Computed values

hexagonal La2O3 (space group P-3m1), interstitial Ag, in the lowest form on its migration path by HSE (remark: not checked against measurements) -> relaxation volume (charge +1, Fermi level at the valence band top) 12.6 Å³, relaxation volume (charge +1, Fermi level at the conduction band bottom) 13.5 Å³
Σ83 (735)[11-2] symmetric tilt grain boundary in rock-salt HfN by RPBE (remark: not checked against measurements) -> work of separation 2.43 J/m²